Computed values

When a normal Al–O bond near the Al$_2$SiO$_5$/GaN interface on the (0001) face (1.4 Å into the amorphous Al2SiO5 from interface 1, the Ga face, (0001), of GaN against Al2SiO5, total charge 0, reaction: among the atoms of Al-O + HF, a step that breaks O-H, O-Al, O-Al, Al-F, Al-O and Al-F and forms O-H, Al-O, Al-F and Al-O) is calculated with HISS (remark: one path at one site in one model; a more direct path may be much lower; an end point may not be fully relaxed; more than one step, with one saddle converged; not checked against measurements), the E$_{TS}$ relative to neutral site + HF(g) is 1.54 eV.